Simulation summary

amorphous In-Ga-Zn oxide (In:Ga:Zn = 1:3:6), O atom (bonded to 1 Ga and 3 Zn at 1.86 to 2.23 Å), defect-free, quenched sample 1
functional: LAK on r²SCAN geometries
remark: such values missed their lab check; a learned potential made the glass
¹⁷O quadrupolar coupling constant C_Q: -2.90 MHz

H-covered Si₀.₅Ge₀.₅(100)-(2×1) in which both atoms of every dimer carry one H each, reaction Ge-H* + Si2H6 → Ge-SiH2(SiH3)* + H2, 1.22 nm² cell, gas at 10 Pa
functional: transition-state theory on ωB97M-V//r²SCAN+rVV10
remark: r2SCAN+rVV10 missed its lab check on sticking probabilities; one random arrangement of the alloy
log10 of the net turnover frequency in s⁻¹ at 150 °C, neglecting competing reactions: -21.1
log10 of the net turnover frequency in s⁻¹ at 250 °C, neglecting competing reactions: -16.9
log10 of the net turnover frequency in s⁻¹ at 350 °C, neglecting competing reactions: -14.1
log10 of the net turnover frequency in s⁻¹ at 450 °C, neglecting competing reactions: -12.0

hydroxylated (1̄11) surface of monoclinic ZrO₂, with 4.5 bridging OH groups per nm², reaction Ru(tmm)(CO)3 → Ru(tmm)(CO)2* + CO (Ru(tmm)(CO)3 = tricarbonyl(trimethylenemethane)ruthenium) at a full inhibitor layer of (dimethylamino)trimethylsilane (bound by SiMe3(NMe2) + H* → SiC3H9* + C2H7N; 3.0 per nm²), less one molecule per cell,, 1.33 nm² cell, gas at 10 Pa
functional: transition-state theory on r²SCAN+rVV10
remark: not checked against measurements; an unconfirmed saddle; with estimated vibrations
k_B T² d ln k/dT for the reaction from the adsorbed state at 250 °C: 1.96 eV
base-10 logarithm of the Arrhenius A factor for reaction from the adsorbed precursor state in s⁻¹ at 250 °C: 12.7
common logarithm of the forward reaction rate coefficient (per second, from the adsorbed state) at 250 °C: -6.1
common logarithm of the rate coefficient for the reverse process (per second) at 250 °C: 10.5
log10 of the reactive sticking coefficient at 250 °C: -15.9

aqueous [Fe(OH)₄]⁻ ion, tetrahedral, sextet
functional: ωB97M-V/SMD//B3LYP-D4 with no outer waters
IAO charge on Fe: 1.82 e
IAO group charge averaged over the hydroxide ligands: -0.70 e
max q_IAO(H): 0.387 e
spin density condensed to the iron atom: 4.21

the reaction SiF2CH3* → CH3* + SiF2* on Si-terminated C49-TiSi2(021) (axes a < c < b)
functional: optB88-vdW//rev-vdW-DF2
remark: not checked against measurements
reaction energy for separately adsorbed reactants and products: -0.06 eV

gas-phase reaction Ti(OiPr)4 + H2S → Ti(OiPr)3(SH) + iPrOH
functional: ωB97M(2)//PBE0-D3(BJ)
remark: not checked against measurements
ΔrH(298 K): 31.7 kJ mol⁻¹

β-Si₃N₄(0001) slab carrying 6.0 OH and 6.0 NH surface groups per nm², reaction OH* + EtOH → OEt* + H2O (EtOH = ethanol), 1.50 nm² cell, gas at 10 Pa
functional: transition-state theory on optB88-vdW//r²SCAN+rVV10
remark: r2SCAN+rVV10 missed its lab check on sticking probabilities; the slab has a lower form
k_B T² d ln k/dT for the reaction from the adsorbed state at 250 °C: 2.07 eV
common logarithm of the forward reaction rate coefficient (per second, from the adsorbed state) at 250 °C: -7.9
common logarithm of the rate coefficient for the reverse process (per second) at 250 °C: -5.7
log10 of the reactive sticking coefficient at 250 °C: -17.7

H2O adsorbed on bare α-MoO3(010), coverage 0.77 per nm², intact
functional: ωB97M-V//r²SCAN+rVV10
adsorption energy, negative when adsorption is favourable: -0.34 eV

bare Cu(111), surface Cu atom (bonded to 9 Cu, and to Cl of the adsorbate; 0.1 Å above the adsorbate-free surface's top heavy atom; one of 3 alike) beside the adsorbed product of the step MoO2Cl2 → MoO2Cl* + Cl*, coverage 1.14 per nm²
functional: r²SCAN+rVV10
remark: the product may have lower forms
minimum bond distance r_min(Cu–Cu): 2.47 Å
longest Cu–Cu bond length: 2.61 Å
d(Cu–Cl_ads): 2.36 Å

regular Si-O bond near the interface of Al2O3 on Si(001), 0.0 Å into the Si from interface 1, the upper (001) face of Si against Al2O3, total charge 0, reaction: Si-O + H2O → Si-OH + H-O
functional: HISS
remark: one path at one site in one model; the bonds that change differ from those named; not checked against measurements
energy of the initial state with respect to the neutral site plus free H₂O: -0.13 eV
ΔE_TS vs. neutral site + H₂O(g): 2.15 eV
energy change from the isolated neutral site and gaseous H₂O to the final state: 1.13 eV

amorphous In2O3, O atom (bonded to 3 In; 2.92 Å from the defect) at an O vacancy holding one H (charge +1; as H on metal; the missing O was bonded to 4 In; nearest metals In at 2.0 Å, In at 2.5 Å, In at 2.6 Å, In at 3.0 Å and In at 3.7 Å)
functional: r²SCAN
remark: not checked against measurements; a learned potential made the glass; without the cell's charged background, about 0.2 eV higher per unit of positive charge; with the core hole its sign may differ
O 1s binding energy shift in the initial-state approximation, relative to the O mean in the pristine film: -0.38 eV
initial-state contribution to the O 1s binding energy shift, referenced to the same atom with no defect present: -0.09 eV

HCHO adsorbed on Si-terminated Mo5Si3(110)
functional: rev-vdW-DF2
adsorption-induced change in zero-point energy: 0.12 eV
q_ads (Bader): -1.17 e
work function change upon adsorption at one adsorbate per 1.01 nm²: -0.15 eV
highest harmonic wavenumber of the adsorbate: 2956 1/cm

Σ31 (651)[-111] symmetric tilt grain boundary in bcc Ta
functional: GGA-PBEsol
remark: the same calculation in r2SCAN missed its lab check; may depend on the cell's size
grain-boundary energy, γ_GB: 1.108 J/m^2

rearranged form of amorphous Ta2O5 with OH, after adsorbing 4.7 HF per nm², reaction HF(g) → HF(surface, split or whole), 1.27 nm² cell
functional: RPBE//r²SCAN+rVV10
remark: not checked against measurements; a rebuilt layer, which a real surface needn't reach; one patch of a glass that a learned potential made
mean energy change of the reaction on going from zero to this coverage: -0.84 eV
average ΔE of reaction over the coverage range from 3.1 per nm² to the present coverage: -0.48 eV

c-silicon, thallium substitutional (Tl_Si)
functional: DD-RSH-CAM
remark: spin-orbit coupling matters here, and is left out; may be too deep; a charge may not be stable; this method missed its lab check
ε(0/1-) − E_v: 0.45 eV
E_c − ε(0/1-): 0.64 eV
experiment: Si (Fd-3m): defect level above the valence band 260 meV (for Tl, acceptor, substitutional), defect level above the valence band 0.23 eV (for Tl, acceptor)

full-Heusler Ni₂ZrSn, r2SCAN structure
functional: r²SCAN + SOC + Boltzmann transport with a constant mean free path
remark: the same calculation in r2SCAN missed its lab check
ordinary low-field Hall coefficient R_H at 295 K (negative for electrons): 3.29 ×10⁻¹⁰ m³/C

hydrogenated amorphous silicon carbonitride (SiCN:H) with 39% H (modelled as Si36N22C28H54), reaction Si-C + H2 → Si-H + H-C of one molecule with one Si-C bond, at one 1.89 Å bond picked for a low product, with the attacked Si bonded to 1 H, 1 N and 2 C, and the leaving C to 1 H and 3 Si at angles of 90°, 110° and 146° to the bond
functional: PBE0-D3(BJ) on r²SCAN+rVV10 geometries
remark: the same calculation in r2SCAN+rVV10 missed its lab check on reaction energies; the glass is a bond-switching model
energy of the product minus that of the free molecule plus the empty glass: -1.18 eV

Y-substituted m-phase ZrO₂ (P21/c) with an Y cation fraction of 12.5% and a compensating O-vacancy fraction of 3.12%, stress-free, one quasi-random Zr28Y4O62 cell
functional: r²SCAN
remark: not checked against measurements; a more distorted form of the stress-free polar phase is lower
energy difference from the polar Pca2_1 phase, E − E(Pca2_1): -42.5 meV per formula unit

amorphous In-Ga-Zn oxide (In:Ga:Zn = 4:2:3), Zn atom (bonded to 4 O; 3.67 Å from the defect) at an O vacancy (charge 0; the missing O was bonded to 3 In and 1 Zn; nearest metals In at 1.9 Å, In at 2.2 Å, Zn at 2.3 Å, In at 2.3 Å and Zn at 3.2 Å)
functional: LAK on r²SCAN geometries
remark: such values missed their lab check; a learned potential made the glass; it may ionize in a larger cell
⁶⁷Zn NMR quadrupolar coupling parameter C_Q: 16.0 MHz

amorphous In-Ga-Zn oxide (In:Ga:Zn = 2:1:2), O atom (bonded to 3 In and 1 Ga at 2.08 to 2.25 Å), defect-free, quenched sample 2
functional: HSE06 on r²SCAN geometries
remark: such values missed their lab check; a learned potential made the glass
¹⁷O quadrupolar coupling constant C_Q: 2.70 MHz

3C-SiC (F-43m) with B on 3.12% of the C sites (1.5×10²¹ cm⁻³), periodic array of neutral dopants, at the undoped r2SCAN lattice, no spin-orbit coupling
functional: HSE06 on r²SCAN geometries
remark: not checked against measurements
computed host bandgap before doping: 2.223 eV

the reaction BH2Cl* → BHCl* + H* on Mo(110)
functional: rev-vdW-DF2
remark: this method missed its lab check
transition-state energy relative to the adsorbed reactant: 0.51 eV
apparent activation energy relative to the gas-phase reactant: -2.22 eV

S-substituted GaN (P63mc, N-site dopant fraction 2.08%, dopant density 9.2×10²⁰ cm⁻³), periodic array of neutral dopants, at the undoped r2SCAN lattice, no spin-orbit coupling
functional: HSE06 on r²SCAN geometries
remark: this method missed its lab check
conductivity effective mass along c (pristine host, rigid-band model, same electron density): 0.376 m_0
m*_opt ⊥ c (undoped host, rigid bands, same n): 0.423 m_0

Si₃N₄ film on the Si(001) substrate, interstitial H (charge +1; 8.3 Å into the Si from the interface; nearest its centre are H at 0.0 Å, Si at 1.6 Å and Si at 1.6 Å) in a stack
functional: PBEsol on HSE06 geometries
remark: atoms' shifts narrowly missed their lab check; one small model of the interface
defect-induced Si 2p BE shift in the initial-state approximation (one atom, 3.8 Å from the defect center): 0.29 eV
average initial-state Si 2p BE shift due to the defect for 2 atoms 4.0 Å from its center: 0.28 eV
average initial-state Si 2p BE shift due to the defect for 2 atoms 4.1 Å from its center: 0.28 eV